Simulation summary

We ran TPSS on the (0001) surface of akimotoite (MgSiO3) (R-3) (13.7 Å film) and found that its EA is 0.85 eV.

When cubic LiLa3Ag4 (#229) is calculated with PW91, the formation energy per atom is -0.13 eV per atom.

When the (100) surface of CuBiOTe (P4/nmm) (10.0 Å film) is calculated with r2SCAN meta-GGA, the surface formation energy is 0.38 J/m².

We ran PET-MAD-S 1.6 (machine-learned potential) on the (11-20) surface plane of hexagonal Li2Pt (#191) (10.4 Å thick film) and found that its surface formation energy is 0.94 J/m².

We ran PBEsol+U on the (100) surface plane of orthorhombic CuAlO2 (#33) (13.0 Å thick film) and found that its E_vac − E_VBM is 5.30 eV.

We ran DFT (PBE) on rhombohedral InGaSc2O6 (#146) (remark: doubtful: it includes the strain energy of another functional's geometry) and found that its formation energy per atom is -2.54 eV per atom.

We ran DFT (PBEsol) on a neutral Cu-on-Ni antisite defect in rhombohedral CoNiCu4 (#166) (relative to the pure elements, supercell of 24 atoms) (remark: doubtful: it includes the strain energy of another functional's geometry) and found that its ΔEf is -0.24 eV.

When monoclinic Pt3Pd2 (#12) is calculated with EAM (force field), the compression modulus is 278 GPa.

We ran PET-OMAD-S (machine-learned potential) on rhombohedral InGaAl2P4 (#160) and found that its compression modulus is 76 GPa.

When Mg4Se3Te (Cm) is calculated with PET-OMat-S+D3(BJ) (machine-learned potential), the mean atomic volume is 27.5 Å³/atom.

Experiment gives WN (phase not stated) a work function of 5 eV. We ran WC on the (11-20) surface plane of delta-WN (#187) (8.6 Å thick film) and found that its electron work function is 4.32 eV.

We ran DFT (PBEsol) on the (11-20) surface plane of trigonal Cd2AsCl (#156) (8.9 Å thick film) and found that its E_vac − E_VBM is 5.19 eV.

We ran r2SCAN meta-GGA on trigonal Al2NP (#156) (remark: doubtful: it includes the strain energy of another functional's geometry) and found that its formation energy per atom is -0.84 eV per atom.

When a two-dimensional (2D) nanosheet of monoclinic In4Se3S (#12) (number of layers: 1) is calculated with HSE06@PBE (remark: doubtful), the EA is 4.15 eV.

We ran optB86b-vdW on a two-dimensional (2D) nanosheet of rhombohedral Hf2ZrS6 (#148) (2 monolayers) and found that its E_vac − E_VBM is 6.47 eV.

We ran r2SCAN meta-GGA on the (100) surface plane of orthorhombic Pt2GeSi (#51) (9.9 Å thick film) and found that its N(E) within ~0.2 eV of EF is 0.140 states/eV per atom.